{"formula": "CuSrBaO3", "sg": "No. 44", "xc": "DFT-PBEsol", "longest distance from O to its first shell of neighbours [Å]": 2.016}
{"formula": "Fe5Mn", "sg": "No. 164", "case": "-1.5% isotropic strain within the (0001) plane", "xc": "DFT-PBEsol", "strain normal to the (0001) plane [%]": 1.061}